r²SCAN+rVV10 run on Ge dangling bond backed by two O and one Ge near the GeO2/Ge(001) interface (model 2), 1.1 Å into the amorphous GeO2 from interface 1, total charge 0, reaction: Ge• + H2O → Ge-OH + H (remark: one path at one site in one model; the released atom ends up bonded, not free; an end point may not be fully relaxed; the path dips below its start; not checked against measurements) finished: ΔE_IS vs. DB⁰ + H2O(g) = -0.37 eV
r²SCAN+rVV10 run on C DB (C3≡C•, central C on a top-layer Si site) near the SiO2/4H-SiC interface (polar faces, model 4), 0.9 Å into the 4H-SiC from interface 1, the Si face, (0001), of 4H-SiC against SiO2, total charge 0, reaction: C• + H2O → C-OH + H (remark: one path at one site in one model; not checked against measurements) finished: ΔE_IS vs. DB⁰ + H2O(g) = -0.31 eV, saddle-point energy relative to the neutral dangling bond and H2O at infinite separation = 1.92 eV, relative energy of the final state (zero: separated neutral dangling bond and H2O gas molecule) = 1.21 eV
DFT-HSE06 run on Si dangling-bond defect (nearest neighbors: two O, one Si) near the Si0.75Ge0.25(110)/SiO2 interface with the Si0.75Ge0.25 epitaxially strained to Si, 1.4 Å into the amorphous SiO2 from interface 1, total charge 0, reaction: Si• + H2O → Si-OH + H (remark: one path at one site in one model; the released atom ends up bonded, not free; an end point may not be fully relaxed; the path dips below its start; not checked against measurements) finished: ΔE_IS vs. DB⁰ + H2O(g) = -0.10 eV
HISS run on a Si dangling bond (backed by three C) near the interface of Al2O3 on 4H-SiC(0001), 0.8 Å into the 4H-SiC from interface 1, the Si face, (0001), of 4H-SiC against Al2O3, total charge 0, reaction: Si• + H2O → Si-OH + H (remark: one path at one site in one model; an end point may not be fully relaxed; not checked against measurements) finished: ΔE_IS vs. DB⁰ + H2O(g) = 0.01 eV
DFT-r2SCAN run on gallium dangling bond back-bonded to three nitrogen atoms near the interface of SiO2 on polar Al0.25Ga0.75N faces, 0.6 Å into the Al0.25Ga0.75N from interface 1, the metal face, (0001), of Al0.25Ga0.75N against SiO2, total charge 0, reaction: Ga• + H2O → Ga-OH + H (remark: one path at one site in one model; the released atom ends up bonded, not free; may include a change elsewhere in the stack; the reactants have a lower arrangement; not checked against measurements) finished: ΔE_IS vs. DB⁰ + H2O(g) = -1.50 eV
DFT-HSE06 run on a Si dangling bond (backed by two N and one O) near the interface of Si2N2O on Si(001), 3.5 Å into the amorphous Si2N2O from interface 1, total charge 0, reaction: Si• + H2O → Si-OH + H (remark: one path at one site in one model; the released atom ends up bonded, not free; not checked against measurements) finished: ΔE_IS vs. DB⁰ + H2O(g) = 0.06 eV, saddle-point energy relative to the neutral dangling bond and H2O at infinite separation = 1.23 eV, relative energy of the final state (zero: separated neutral dangling bond and H2O gas molecule) = -0.01 eV
HISS run on unsaturated bond on three-coordinate Si (nearest neighbors Ge, O and Si) near the boundary between SiO2 and the (001) face of Si0.5Ge0.5 strained to the lattice parameter of Si, 0.7 Å into the Si0.5Ge0.5 from interface 2, total charge 0, reaction: Si• + H2O → Si-OH + H (remark: one path at one site in one model; the released atom ends up bonded, not free; not checked against measurements) finished: ΔE_IS vs. DB⁰ + H2O(g) = 1.00 eV, saddle-point energy relative to the neutral dangling bond and H2O at infinite separation = 1.10 eV, relative energy of the final state (zero: separated neutral dangling bond and H2O gas molecule) = 0.11 eV
r²SCAN+rVV10 run on Ga dangling bond backed by two As atoms and one O atom near the Al2O3 interface with the cation-terminated (001) face of In0.5Ga0.5As, 0.5 Å into the In0.5Ga0.5As from interface 1, the upper cation-terminated (001) face of In0.5Ga0.5As against Al2O3, total charge 0, reaction: Ga• + H2O → Ga-OH + H (remark: one path at one site in one model; the released atom ends up bonded, not free; the reactants have a lower arrangement; not checked against measurements) finished: ΔE_IS vs. DB⁰ + H2O(g) = -0.73 eV
r²SCAN+rVV10 run on silicon dangling bond with two Si neighbors and one O neighbor, near the interface of a HfO2/SiO2 bilayer on Si(001), 0.6 Å into the Si from interface 1, the upper (001) face of Si against SiO2, total charge 0, reaction: Si• + H2O → Si-OH + H (remark: one path at one site in one model; the released atom ends up bonded, not free; an end point may not be fully relaxed; not checked against measurements) finished: ΔE_IS vs. DB⁰ + H2O(g) = -1.85 eV, saddle-point energy relative to the neutral dangling bond and H2O at infinite separation = 0.14 eV, relative energy of the final state (zero: separated neutral dangling bond and H2O gas molecule) = -0.52 eV
r²SCAN+rVV10 run on Si dangling bond (three O back bonds) near the SiO2/Si(001) interface (model 3), 3.6 Å into the amorphous SiO2 from interface 2, total charge 0, reaction: Si• + H2O → Si-OH + H (remark: one path at one site in one model; the released atom ends up bonded, not free; not checked against measurements) finished: ΔE_IS vs. DB⁰ + H2O(g) = -0.54 eV, saddle-point energy relative to the neutral dangling bond and H2O at infinite separation = 0.39 eV
LC-ωPBE run on a Si dangling bond (backed by two Si and one O) near the interface of HfO2 on Si(001), 0.4 Å into the Si from interface 1, the upper (001) face of Si against HfO2, total charge 0, reaction: Si• + H2O → Si-OH + H (remark: one path at one site in one model; the released atom ends up bonded, not free; an end point may not be fully relaxed; the path dips below its start; not checked against measurements) finished: ΔE_IS vs. DB⁰ + H2O(g) = -0.21 eV
HISS run on dangling bond on an As atom back-bonded to two Ga atoms close to the As-terminated GaAs(001)/Al2O3 interface, 0.7 Å into the GaAs from interface 1, the upper As-terminated (001) face of GaAs against Al2O3, total charge 0, reaction: among the atoms of As• + H2O, a step that breaks O-H and forms As-H and Al-O (remark: one path at one site in one model; the reactants have a lower arrangement; not checked against measurements) finished: ΔE_IS vs. DB⁰ + H2O(g) = -0.74 eV
r²SCAN+rVV10 run on threefold-coordinated Si atom with one dangling bond and three Si neighbours, near the interface between Al2O3 and Si(001), 0.5 Å into the Si from interface 2, the lower (001) face of Si against Al2O3, total charge 0, reaction: Si• + H2O → Si-OH + H (remark: one path at one site in one model; the released atom ends up bonded, not free; the start was held apart, and is no minimum; the path dips below its start; not checked against measurements) finished: ΔE_IS vs. DB⁰ + H2O(g) = -0.39 eV
HISS run on Ge dangling bond, two Ge and one Si backbonds, near the SiO2/Si0.25Ge0.75(001) interface with relaxed Si0.25Ge0.75, 0.5 Å into the Si0.25Ge0.75 from interface 2, total charge 0, reaction: Ge• + H2O → Ge-OH + H (remark: one path at one site in one model; the released atom ends up bonded, not free; not checked against measurements) finished: ΔE_IS vs. DB⁰ + H2O(g) = -0.04 eV, saddle-point energy relative to the neutral dangling bond and H2O at infinite separation = 1.65 eV, relative energy of the final state (zero: separated neutral dangling bond and H2O gas molecule) = 0.64 eV
LC-ωPBE run on Si dangling bond (Si₂Ge back-bonds) near the interface of HfO2/SiO2 with Si0.75Ge0.25(001) strained to the Si lattice, 0.4 Å into the Si0.75Ge0.25 from interface 1, the upper (001) face of Si0.75Ge0.25 against SiO2, total charge 0, reaction: Si• + H2O → Si-OH + H (remark: one path at one site in one model; the released atom ends up bonded, not free; the start differs between HSE06 and r2SCAN; not checked against measurements) finished: ΔE_IS vs. DB⁰ + H2O(g) = -0.02 eV
DFT-r2SCAN run on Si dangling bond (Ge, O, Si back bonds) near the interface in HfO2/SiO2/Si0.5Ge0.5(001) strained to match Si, 0.7 Å into the Si0.5Ge0.5 from interface 1, the upper (001) face of Si0.5Ge0.5 against SiO2, total charge 0, reaction: Si• + H2O → Si-OH + H (remark: one path at one site in one model; the released atom ends up bonded, not free; not checked against measurements) finished: ΔE_IS vs. DB⁰ + H2O(g) = -1.64 eV, saddle-point energy relative to the neutral dangling bond and H2O at infinite separation = 0.29 eV